Calculated properties

## a single Co adatom on Co(0001) with Pt in a quarter of its top layer
RPBE results
remark: the added element's arrangement is assumed
distance to the closest Co atom at the energetically most favorable site: 2.29 angstrom
perpendicular height over the clean surface's highest atom, in the most favorable site: 1.51 angstrom
Bader charge in the ground-state adsorption site: 0.17 e
unsigned Hirshfeld spin moment of the adatom in its ground-state adsorption site: 2.17 μ_B